## Al4Co2Cs3F21 [C2221]
r²SCAN+rVV10 results
remark: the magnetic order is undecided
largest atomic moment: 3.11 μB
magnetisation: 0.11 T
lead of parallel spins over the best other order: -1 meV per magnetic atom